Simulation summary

## MgAl2O4 spinel (Fd-3m)
r²SCAN's harmonic phonons results
band gap shift due to zero-point motion in a fixed cell, with phonons from r2SCAN: -702 meV
phonon-induced bandgap shift ΔE_g at T = 300 K (r2SCAN phonons, no thermal expansion): -772 meV